According to r²SCAN+rVV10//rev-vdW-DF2, SiHCl3* dissociation to SiCl3* and H* on the Co/Si-terminated CoSi(100) surface at a preadsorbed O coverage of 7.7 nm⁻² (periodic surface cell of 1.17 square nanometres) (remark: the same calculation in rev-vdW-DF2 missed its lab check on clean surfaces' barriers; the layer has a lower arrangement that the search missed; the surface itself rearranges; the energy of spin polarization is rev-vdW-DF2's; counts from the reactant's rearranged layer; the barrier may be too low, as DFT didn't follow the whole path; the slab's lower magnetic state isn't used) has a transition-state energy relative to the gas-phase reactant of -0.72 eV.
According to PBE0-D3(BJ)//ωB97X-D3(BJ), gaseous 1,3-C4F6 (name: hexafluoro-1,3-butadiene) (remark: this method's mean absolute error is over its lab check's limit) has an EA_ad of 0.41 eV.
According to HSE06 ΔSCF on r²SCAN geometries, a Ga atom (with a share of the trapped electrons; neighbours O at 1.88, 1.90 and 1.98 Å; nearest metal Zn at 2.33 Å; 4.4 Å from the defect) at interstitial H (charge -1; as a hydroxyl; nearest metals Zn at 2.3 Å, Ga at 2.3 Å, Ga at 2.5 Å, Ga at 3.2 Å and Zn at 3.3 Å) in amorphous Ga-Zn oxide (Ga:Zn = 1:1) (remark: not checked against measurements; a learned potential made the glass; it may ionize in a larger cell; metals trap two of the electrons, and in HSE06 such forms are almost never as stable as charge +1; includes a lasting rearrangement of the glass; without the cell's charged background, about 0.2 eV higher per unit of positive charge) has a Ga 2p binding energy relative to the average for gallium in the defect-free film of -1.00 eV.
According to PBEsol (partly with r²SCAN force constants) + T-matrix and Boltzmann transport, Si substituting for Al (Si_Al) in zinc-blende aluminum antimonide (defect charge +1, conc. 1E20 cm-3, temp. 300 K, relaxation-time approx., w/o free-carrier scattering) (remark: the same calculation in r2SCAN missed its lab check on dopants that give free carriers; the defect's scattering is probably a little low) has a vibrational frequency below which modes carry 50% of the phonon heat flux of 1.2 THz and a phonon MFP at 50% thermal conductivity accumulation of 570 nm.